First-principles data

Au₅Co (P4/mmm), ε_biax = +1.5% in the (001) plane
functional: OFR2
net magnetic moment μ: 0.31 μB/atom

Mo₃ReS₇Se (P3m1)
functional: rVV10
net magnetic moment μ: 0.05 μB/atom

Bi₂CoSr₃O₉ (P3̄m1)
functional: DFT (PBEsol)
net magnetic moment μ: 0.08 μB/atom

post-perovskite Fe₂O₃ (Cmcm)
functional: HSE06 hybrid DFT
net magnetic moment μ: 2.00 μB/atom
expt.: Fe2O3 (phase not stated): saturation moment per atom 0.48 μB (saturation moment at 0 K, printed per Fe atom, ferromagnetic form)

IrNi5 (P-62m)
functional: vdW-DF-cx
net magnetic moment μ: 0.58 μB/atom

PtVSe₃Te (Cm), ε_biax = +3% in the (100) plane
functional: HSE06+D3(BJ)
net magnetic moment μ: 0.17 μB/atom

Mn6Te5S (R3), +1.6% uniaxial strain along [11-20], other dimensions held
functional: HSE06 hybrid DFT
net magnetic moment μ: 0.00 μB/atom

CoMn (Pm3̄m)
functional: WC
net magnetic moment μ: 2.00 μB/atom